Calculations on a C atom (in C6H18HfN3; bonded to 3 H and N; C-N 1.45 Å) of reacted HfCp(NMe2)3 (split into C6H18HfN3 (on Si and Ti) and C5H5 (on Ti)) on pristine (001) facet of C54-type TiSi2 (at a coverage of 0.64/nm²) with r2SCAN on r2SCAN+rVV10 geometries (remark: the thin slab distorts; the surface is metastable, as it has a lower form; other products may be lower; the hole is probably overscreened in this small cell; a charge-transfer final state, so the main line may lie higher) yield a q_Bader(C) with the core hole (hole charge included) of -0.77 e and a core-hole-induced increase in the adsorbate's Bader electron count (overestimates CT) of 0.84.
With r2SCAN on r2SCAN+rVV10 geometries, we obtain for a C atom (in C11H24HfN3; bonded to 3 H and N; one of 6 alike) of reacted HfCp(NMe2)3 (turned into C11H24HfN3 (with H from the slab, on O)) on (0001) face of beta-Si3N4 bearing 6.0 OH and 6.0 NH species per square nanometre (at a coverage of 0.67/nm²) (remark: the surface is metastable, as it has a lower form; other products may be lower) a ground-state q_Bader(C) of 0.37 e, a q_Bader(C) with the core hole (hole charge included) of -0.74 e, a core-hole-induced increase in the adsorbate's Bader electron count (overestimates CT) of 0.07 and a range (max − min) of C 1s shifts over like atoms in the initial-state approximation of 1.00 eV.
With r2SCAN on r2SCAN+rVV10 geometries, we obtain for a C atom (bonded to 2 H, C and S) of intact adsorbed EtSH on adsorbate-free Ta(110) (at a coverage of 0.81/nm²) (remark: at best metastable, as a reacted form is lower) a ground-state q_Bader(C) of -0.12 e, a q_Bader(C) with the core hole (hole charge included) of -1.07 e and a core-hole-induced increase in the adsorbate's Bader electron count (overestimates CT) of 0.70.
Calculations on a C atom (bonded to 3 H and N; one of 3 alike) of intact adsorbed NMe3 on bare cubic TaN(100), distorted (coverage 0.65 per nm²) with r2SCAN on r2SCAN+rVV10 geometries (remark: the thin slab distorts; the surface is metastable, as it has a lower form; the hole is probably overscreened in this small cell) yield a q_Bader(C) with the core hole (hole charge included) of -0.82 e and a core-hole-induced increase in the adsorbate's Bader electron count (overestimates CT) of 0.45.
With r2SCAN on r2SCAN+rVV10 geometries, we obtain for a C atom (in a molecule with no bond to the surface; bonded to 3 H and N; one of 2 alike) of intact adsorbed HNMe2 on Si(100)-(2×1):H,OH with one of each on every dimer and all OH along the same edge of the row (at a coverage of 0.85/nm²) (remark: the surface is metastable, as it has a lower form) a ground-state q_Bader(C) of 0.35 e, a q_Bader(C) with the core hole (hole charge included) of -0.77 e, a core-hole-induced increase in the adsorbate's Bader electron count (overestimates CT) of 0.09 and a range (max − min) of C 1s shifts over like atoms in the initial-state approximation of 0.16 eV.
Calculations on a C atom (in C9H17N2O3Zr; bonded to H, O and 2 C; one of 2 alike) of the adsorbed product of the step O-Zr(C5H5)(NMe2)2* + O3 → O-Zr(NMe2)2(C5H5O3)* (earlier: ZrCp(NMe2)3 binds at O-H and loses NMe2 as HNMe2) on α-cristobalite SiO2(101) with 4.9 single silanols per nm² (coverage 0.61 per nm²) with r2SCAN on r2SCAN+rVV10 geometries (remark: the product may have lower forms) yield a ground-state q_Bader(C) of 0.35 e, a q_Bader(C) with the core hole (hole charge included) of -0.65 e, a core-hole-induced increase in the adsorbate's Bader electron count (overestimates CT) of 0.08 and a range (max − min) of C 1s shifts over like atoms in the initial-state approximation of 0.17 eV.
Calculations on a C atom (bonded to 2 H, C and Al, and to Hf of the surface) of intact adsorbed AlEt3 on amorphous HfO2 bearing 6.7 fluorine atoms per square nanometer (at a coverage of 0.84/nm²) with r2SCAN on r2SCAN+rVV10 geometries (remark: one small patch, and a learned potential made the glass; the surface is metastable, as it has a lower form) yield a ground-state q_Bader(C) of -0.66 e, a q_Bader(C) with the core hole (hole charge included) of -1.33 e and a core-hole-induced increase in the adsorbate's Bader electron count (overestimates CT) of 0.16.
With DFT (r2SCAN), we obtain for C on B's site next to O on N's site in h-BN (P63/mmc) (at the measured lattice, charge 0, atom: C with 2 N at 1.40 Å, part of the defect) a C Bader charge q (ground state) of 0.87 e.
Calculations on a C atom (in C6H18N3Sn; bonded to 3 H and N; one of 6 alike) of the adsorbed product of the step Ge-H* + Sn(NMe2)4 → Ge-Sn(NMe2)3* + HNMe2 on H/Ge(100)-(2×1) (1 ML, one H per dimer atom) (at a coverage of 0.78/nm²) with r2SCAN on r2SCAN+rVV10 geometries (remark: the product may have lower forms) yield a ground-state q_Bader(C) of 0.38 e, a q_Bader(C) with the core hole (hole charge included) of -0.74 e, a core-hole-induced increase in the adsorbate's Bader electron count (overestimates CT) of 0.20 and a range (max − min) of C 1s shifts over like atoms in the initial-state approximation of 0.13 eV.
Calculations on a C atom (in C6H16NSi; bonded to 3 H and C; C-C 1.53 Å) of reacted SiH3(NiPr2) (split into C6H16NSi (on Ga and N) and H (on Ga)) on clean GaN(10-10) (at a coverage of 1.01/nm²) with r2SCAN on r2SCAN+rVV10 geometries (remark: other products may be lower) yield a ground-state q_Bader(C) of -0.02 e, a q_Bader(C) with the core hole (hole charge included) of -1.12 e and a core-hole-induced increase in the adsorbate's Bader electron count (overestimates CT) of 0.15.
With DFT (r2SCAN), we obtain for a substitutional Mg impurity at the Si site neighboring a substitutional P impurity at the Si site (Mg_{Si}–P_{Si}) in 4H-carborundum (polytype 4H, defect charge -1, Si position with 4-fold C coordination at 1.88-1.89 Å) a net atomic charge from Bader analysis for one C atom 3.5 Å from the center of the defect of -2.76 e, a ⟨q_Bader⟩ over 5 Si atoms at 4.1 Å from the defect centre of 2.74 e and a net atomic charge from Bader analysis for one Si atom 4.6 Å from the center of the defect of 2.75 e.
With r2SCAN on r2SCAN+rVV10 geometries, we obtain for a C atom (in a molecule with no bond to the surface; bonded to 2 C; one of 2 alike) of intact adsorbed 3-hexyne on hydroxylated α-Al2O3(0001) surface with 15.3 bridging OH groups per nm² (at a coverage of 0.73/nm²) a ground-state q_Bader(C) of -0.51 e, a q_Bader(C) with the core hole (hole charge included) of -1.29 e and a core-hole-induced increase in the adsorbate's Bader electron count (overestimates CT) of 0.08.